Computed values

[PET-OMat-S (machine-learned potential)] Pd5Li [Cmmm]: lowest optical phonon frequency at Γ (imaginary shown as negative) = 110.0 cm⁻¹
[PBEsol] SrCa2Te3 [P-3m1]: lowest optical phonon frequency at Γ (imaginary shown as negative) = 68.85 cm⁻¹, strong-absorption edge at α = 10 × 10⁴ cm⁻¹ = 2.513 eV, power reflection coefficient at 589 nm = 27.02 %, optical constant n at 589 nm = 3.165, extinction coefficient at 589 nm = 0.000, optical constant n at 193 nm = 1.731
[PET-OMat-S (machine-learned potential)] Pd6CoSi7 [P4/mmm]: lowest optical phonon frequency at Γ (imaginary shown as negative) = 21.75 cm⁻¹
[PBEsol] Sr4AuZn3 [Pmm2]: lowest optical phonon frequency at Γ (imaginary shown as negative) = 42.19 cm⁻¹
[HSE06] CaLaGa4 [F-43m]: lowest optical phonon frequency at Γ (imaginary shown as negative) = 97.78 cm⁻¹
[rev-vdW-DF2] COS (carbonyl sulfide) [R3m]: lowest optical phonon frequency at Γ (imaginary shown as negative) = 101.4 cm⁻¹
[PET-OMAD-S (machine-learned potential)] Ba5Ga5Ge [P-6m2]: lowest optical phonon frequency at Γ (imaginary shown as negative) = 42.53 cm⁻¹
[PBEsol] HfMoZr2Si4 [Pmmm]: lowest optical phonon frequency at Γ (imaginary shown as negative) = -78.19 cm⁻¹